Simulation summary

LuAl₃O₆ (R3, no. 146), Ge-for-Al substitution (site 1 of 3), 1 out of 12 by PET-OMat-S (machine-learned potential) → substitutional energy 5.06 eV
CoCl₂ (I4̄2d, no. 122), Ga-for-Co substitution, 1 out of 10 by MACE-MPA-0 (machine-learned potential) → substitutional energy -1.53 eV